Computed values

hydroxylated (1-102)-oriented α-Al2O3 slab with 4.1 singly coordinated and 4.1 bridging OH groups per nm², C atom (bonded to 3 H and C) of intact adsorbed EtOH, coverage 0.82 per nm²; r²SCAN+rVV10; bond length C-H 1.09 Å; bond length C-C 1.51 Å; height above the adsorbate-free surface's top heavy atom 2.0 Å
La2O3(0001) (hexagonal phase, clean surface), C atom (bonded to 3 H and C; one of 2 alike) of intact adsorbed iPrOH, coverage 0.83 per nm²; r²SCAN+rVV10; bond length C-H 1.09 Å; bond length C-C 1.51 Å; height above the adsorbate-free surface's top heavy atom 3.4 Å
Pt(111)-(2×2)-O (θ = 1/4, fcc sites), C atom (in C9H15Pt; bonded to H, 2 C and Pt; one of 3 alike) of the adsorbed product of the step Pt(MeCp)Me3 → C9H15Pt* + H* (Pt(MeCp)Me3 dissociates at a C-H bond of the ring's methyl), coverage 0.94 per nm²; r²SCAN+rVV10 (remark: the program warned about the relaxation's electronic state; the product may have lower forms); bond length C-H 1.08 Å; shortest bond length C-C 1.40 Å; longest bond length C-C 1.44 Å; bond length C-Pt 2.33 Å; height above the adsorbate-free surface's top heavy atom 2.0 Å
hydroxylated monoclinic ZrO2(001), with 7.5 bridging OH per nm², C atom (in C4H10Al; bonded to 2 H, C and Al; one of 2 alike) of the adsorbed product of the step O-H* + AlEt3 → O-AlEt2* + C2H6, coverage 0.93 per nm²; r²SCAN+rVV10 (remark: the product may have lower forms); bond length C-H 1.10 Å; bond length C-C 1.54 Å; bond length C-Al 1.98 Å; height above the adsorbate-free surface's top heavy atom 2.4 Å
Si(100)-(2×1) with every dimer capped by one NH2 and one H, the NH2 groups aligned on one side of the row, C atom (in C5H2F6O2; bonded to H and 2 C) of reacted hexafluoroacetylacetone (enol) (inserted into a surface Si-Si bond), coverage 0.85 per nm²; r²SCAN+rVV10 (remark: other products may be lower); bond length C-H 1.08 Å; shortest bond length C-C 1.34 Å; longest bond length C-C 1.51 Å; height above the adsorbate-free surface's top heavy atom 0.8 Å
α-cristobalite SiO2(101) with 4.9 F per nm², C atom (bonded to H, O and 2 C) of intact adsorbed AlMe2(OiPr), coverage 0.61 per nm²; r²SCAN+rVV10; bond length C-H 1.09 Å; bond length C-O 1.49 Å; bond length C-C 1.51 Å; height above the adsorbate-free surface's top heavy atom 1.5 Å
bare Pd(111), C atom (bonded to H, O and 2 C) of intact adsorbed iPrOH, coverage 0.95 per nm²; r²SCAN+rVV10; bond length C-H 1.10 Å; bond length C-O 1.45 Å; bond length C-C 1.51 Å; height above the adsorbate-free surface's top heavy atom 3.3 Å
Ge(100)-(2×1), with one H on each dimer atom, C atom (in C5H5Mg; bonded to H, 2 C and Mg; one of 5 alike) of the adsorbed product of the step Ge-H* + MgCp2 → Ge-Mg(C5H5)* + CpH, coverage 0.78 per nm²; r²SCAN+rVV10 (remark: the product may have lower forms); bond length C-H 1.08 Å; bond length C-C 1.42 Å; bond length C-Mg 2.30 Å; height above the adsorbate-free surface's top heavy atom 4.0 Å